perovskite SrZrO3 with 1 La for Sr and 1 Li for Sr in 8 formula units, lowest arrangement found, stress-free, space group Pm, pseudocubic axes a ≤ b ≤ c by PBEsol on r2SCAN+rVV10 geometries (remark: not checked against measurements) -> ⟨Z*aa⟩ of O -2.81 e, mean Born charge of oxygen in the b direction -2.78 e, mean O Born charge Z* parallel to the c axis -2.77 e
perovskite-phase BaTiO3 with Ca occupying 2 of the Ba sites and Zr occupying 2 of the Ti sites in 8 formula units, Cm (No. 8), single SQS cell at zero stress, a ≤ b ≤ c in the pseudocubic setting by PBEsol on r2SCAN+rVV10 geometries (remark: not checked against measurements; its symmetry isn't settled) -> ⟨Z*aa⟩ of O -2.98 e, mean Born charge of oxygen in the b direction -2.98 e, mean O Born charge Z* parallel to the c axis -2.71 e
La-doped rutile TiO2 with 2 La replacing Ti and 2 interstitial Li per 8 formula units, lowest-energy configuration found, relaxed to zero stress, space group P1, parent rutile axes with a ≤ b by PBEsol on r2SCAN+rVV10 geometries (remark: not checked against measurements; the rutile cell is partly reconstructed) -> ⟨Z*aa⟩ of O -2.44 e, mean Born charge of oxygen in the b direction -2.36 e, mean O Born charge Z* parallel to the c axis -2.55 e, ⟨Z*aa⟩ of Li 1.07 e, mean Born charge of lithium in the b direction 1.07 e, mean Li Born charge Z* parallel to the c axis 1.14 e
anatase-type TiO2 doped with 1 Ti-site In and 1 O-site Cl per 16 formula units, stress-free Pm cell, most stable ordering found, in the frame of the ideal anatase cell with a ≤ b by PBEsol on r2SCAN+rVV10 geometries (remark: not checked against measurements) -> ⟨Z*aa⟩ of O -3.23 e, mean Born charge of oxygen in the b direction -2.97 e, mean O Born charge Z* parallel to the c axis -2.81 e, ⟨Z*aa⟩ of Cl -0.46 e, mean Born charge of chlorine in the b direction -2.40 e, mean Cl Born charge Z* parallel to the c axis -0.79 e
rutile TiO2 with 1 Er for Ti and 1 interstitial H in 16 formula units, lowest arrangement found, stress-free, space group P1, the ideal rutile cell's axes a ≤ b by PBEsol on r2SCAN+rVV10 geometries (remark: not checked against measurements; the rutile cell can't hold a distortion that may lower it) -> ⟨Z*aa⟩ of O -2.96 e, mean Born charge of oxygen in the b direction -2.99 e, mean O Born charge Z* parallel to the c axis -3.59 e, ⟨Z*aa⟩ of H 0.77 e, mean Born charge of hydrogen in the b direction 0.55 e, mean H Born charge Z* parallel to the c axis 0.44 e